First-principles data

When the reduction half-reaction of [AsO3(C6H5O2)]²⁻ in aqueous solution, [AsO3(C6H5O2)]²⁻ + 2 H⁺ + 2 e⁻ → [AsO(C6H4O2)(OH)]²⁻ + H2O (ligand, in any protonation state: catecholate) is calculated with r2SCAN-D4/SMD//B3LYP-D4 with no outer waters (remark: the same calculation in ωB97M-V/SMD missed its lab check; the method's mean absolute error on like measurements is 0.26 V), the standard reduction potential vs SHE is 0.19 V.

We ran HSE06-D3//r2SCAN+rVV10 on hexafluoroacetylacetone in its enol form on a pristine GaAs(110) surface (molecular adsorption, coverage 0.74 nm⁻²) (remark: the same calculation in r2SCAN+rVV10 missed its lab check) and found that its adsorption energy (negative if bound) is -1.03 eV.